First-principles data

With PW6B95-D3(BJ)//ωB97X-D3(BJ), we obtain for the vapor-phase conversion of RuCl₂(CO)₃ and SiH₃ into RuCl(CO)₃ and SiH₃Cl by an abstraction mechanism (remark: the same calculation in ωB97M-V missed its lab check on transition metals' reaction enthalpies) a reaction enthalpy ΔHr (298 K) of -165.8 kJ/mol.
With ωB97M(2)//PBE0-D3(BJ), we obtain for the gas-phase reaction Hf(OEt)4 → Hf(OH)(OEt)3 + C2H4 (remark: not checked against measurements) a ΔrH(298 K) of 64.3 kJ/mol.
Calculations on the vapor-phase conversion of AlF₃ and SiH₃ into AlF₂ and SiH₃F by an abstraction mechanism with CCSD(T)//ωB97X-D3(BJ) yield a reaction enthalpy ΔHr (298 K) of 22.1 kJ/mol.
Calculations on the gas-phase reaction cod → cyclo[CH2CHCHCH2CHCHCHCH] + H2 (cod: 1,5-cyclooctadiene) with r2SCAN+rVV10//PBE0-D3(BJ) (remark: not checked against measurements) yield a heat of reaction, ΔH, at 298 K of 107.9 kJ/mol.
With CCSD(T)//PBE0-D3(BJ), we obtain for the gas-phase reaction Zr(MeCp)2Me(OMe) + NH3 → Zr(MeCp)2(NH2)(OMe) + CH4 (remark: not checked against measurements) a ΔrH(298 K) of -87.8 kJ/mol.
With CCSD(T)//PBE0-D3(BJ), we obtain for the gas-phase reaction Hf(tBu)Cl3 → HfHCl3 + Me2C=CH2 (remark: not checked against measurements) a ΔrH(298 K) of 114.2 kJ/mol.
With ωB97M-V//PBE0-D3(BJ), we obtain for the gas-phase reaction Ir(Me-amd)(C2H4)2 + NH3 → Ir(NH2)(C2H4)2 + HMe-amd (Me-amd: N,N'-dimethylacetamidinato) (remark: not checked against measurements) a ΔrH(298 K) of 140.8 kJ/mol, a G(products) − G(reactants) at 298 K and 1 bar of 130 kJ/mol, a G(products) − G(reactants) at 500 K and 1 bar of 120 kJ/mol and a G(products) − G(reactants) at 700 K and 1 bar of 110 kJ/mol.
With PBE0-D3(BJ)//ωB97X-D3(BJ), we obtain for gas-phase protolytic ligand exchange between AlF₃ and CH₃CH(CH₃)OH forming Al(CH₃CH(CH₃)O)F₂ and HF a reaction enthalpy ΔHr (298 K) of 36.2 kJ/mol.